Relaxed structures from a DFT study of the aqueous equilibrium [Au(CH2N5)(H2O)] ⇌ [Au(CH2N5)(OH)]⁻ + H⁺; ligand, in any protonation state: 5-aminotetrazolate

They can include metastable forms and fragments. Learned potentials proposed many of the starting structures.

A dissolved species (1 Au, 1 C, 3 H, 5 N and 1 O atoms, charge -1, singlet), relaxed in B3LYP-D4 in a continuum of water:
11
pbc="F F F"
Au 1.18 -1.044 0.984
N 0.059 1.591 -0.974
C -0.873 0.736 -0.451
N -0.595 -0.309 0.354
N -1.792 -0.847 0.701
N -2.723 -0.156 0.131
N -2.195 0.848 -0.602
H -0.253 2.125 -1.781
H 0.999 1.216 -1.071
O 2.942 -1.743 1.666
H 3.25 -2.418 1.043

A dissolved species (1 Au, 1 C, 3 H, 5 N and 1 O atoms, charge -1, singlet), relaxed in B3LYP-D4 in a continuum of water:
11
pbc="F F F"
Au 1.098 0.866 1.26
N -1.258 -1.284 -0.107
C -0.7 -0.338 -0.923
N 0.202 0.584 -0.531
N 0.443 1.363 -1.616
N -0.28 0.924 -2.593
N -1.014 -0.142 -2.207
H -1.674 -2.077 -0.59
H -0.709 -1.546 0.708
O 2.016 1.214 3.02
H 1.877 0.436 3.581

A dissolved species (1 Au, 1 C, 3 H, 5 N and 1 O atoms, charge -1, singlet), relaxed in B3LYP-D4 in a continuum of water:
11
pbc="F F F"
Au 0.885 2.035 1.228
N -0.416 -2.33 -1.57
C -0.532 -1.126 -0.913
N 0.465 -0.526 -0.254
N -0.088 0.629 0.152
N -1.338 0.726 -0.232
N -1.651 -0.373 -0.912
H 0.314 -2.942 -1.214
H -1.298 -2.816 -1.717
O 1.872 3.463 2.245
H 1.786 3.261 3.189

A dissolved species (1 Au, 1 C, 3 H, 5 N and 1 O atoms, charge -1, singlet), relaxed in B3LYP-D4 in a continuum of water:
11
pbc="F F F"
Au 1.66 0.861 -1.691
N -2.332 -0.921 1.382
C -1.062 -0.598 0.962
N -0.781 0.009 -0.197
N 0.562 0.05 -0.201
N 1.066 -0.494 0.879
N 0.06 -0.917 1.64
H -3.072 -0.345 0.988
H -2.425 -1.05 2.387
O 2.697 1.677 -3.211
H 3.626 1.727 -2.938

A dissolved species with 12 outer waters (1 Au, 1 C, 27 H, 5 N and 13 O atoms, charge -1, singlet), relaxed in B3LYP-D4 in a continuum of water:
47
pbc="F F F"
Au 2.307 -1.057 -0.336
N 0.933 1.861 -1.662
C 0.198 0.713 -1.71
N 0.6 -0.482 -1.237
N -0.451 -1.32 -1.37
N -1.429 -0.66 -1.896
N -1.069 0.611 -2.128
H 0.575 2.641 -2.228
H 1.942 1.736 -1.705
O 3.918 -1.728 0.695
H 4.622 -1.975 0.076
O -1.591 -1.559 1.474
H -0.782 -1.684 2.037
H -1.282 -1.721 0.567
O 0.395 2.332 1.228
H -0.513 1.936 1.265
H 0.649 2.279 0.284
O 0.612 -1.834 3.041
H 1.058 -0.951 2.998
H 1.235 -2.47 2.623
O 4.441 0.275 2.37
H 4.327 -0.502 1.751
H 4.902 -0.079 3.145
O -4.116 1.611 -0.355
H -3.716 2.102 -1.105
H -4.221 0.695 -0.704
O -4.157 -1.002 -1.357
H -4.671 -1.1 -2.172
H -3.211 -0.99 -1.648
O 2.313 -3.643 1.729
H 3.034 -3.049 1.386
H 2.753 -4.367 2.197
O 1.753 0.662 2.99
H 1.343 1.248 2.309
H 2.706 0.585 2.753
O -2.06 1.173 1.485
H -1.922 0.195 1.472
H -2.774 1.346 0.826
O 0.322 -4.068 -0.321
H 0.055 -3.196 -0.667
H 1.006 -3.883 0.356
O -0.376 4.143 -3.04
H -1.269 3.738 -2.943
H -0.236 4.209 -3.997
O -2.732 2.723 -2.581
H -3.261 2.6 -3.384
H -2.162 1.903 -2.507

A dissolved species with 12 outer waters (1 Au, 1 C, 27 H, 5 N and 13 O atoms, charge -1, singlet), relaxed in B3LYP-D4 in a continuum of water:
47
pbc="F F F"
Au 2.004 0.012 0.751
N -0.096 -3.887 -2.182
C 0.367 -3.224 -1.071
N 1.216 -2.192 -1.108
N 1.266 -1.774 0.163
N 0.512 -2.513 0.929
N -0.074 -3.443 0.182
H 0.532 -3.866 -2.984
H -0.462 -4.819 -1.998
O 2.531 1.883 1.293
H 3.257 1.867 1.935
O -2.171 -1.733 -2.576
H -1.589 -2.518 -2.53
H -2.657 -1.712 -1.716
O 2.874 -0.922 -2.948
H 2.303 -1.423 -2.309
H 3.738 -0.858 -2.513
O 2.425 3.331 -1.012
H 2.114 2.644 -1.654
H 2.561 2.832 -0.167
O -3.433 -1.347 -0.144
H -3.199 -2.1 0.449
H -2.925 -0.593 0.208
O -1.597 0.658 1.088
H -1.049 1.443 1.331
H -1.385 -0.019 1.769
O 0.013 2.819 1.756
H -0.059 3.492 1.037
H 0.95 2.497 1.689
O -0.639 3.702 4.265
H -0.005 4.396 4.497
H -0.375 3.417 3.354
O -0.932 0.627 -1.656
H -1.094 0.56 -0.689
H -1.289 -0.207 -2.035
O 0.066 4.536 -0.415
H 0.954 4.172 -0.68
H 0.227 5.467 -0.198
O 1.431 1.463 -2.757
H 1.993 0.658 -2.84
H 0.598 1.143 -2.333
O -2.618 -3.447 1.505
H -1.798 -3.655 1.003
H -2.294 -2.868 2.223
O -1.099 -1.426 2.915
H -0.724 -1.241 3.789
H -0.37 -1.832 2.386
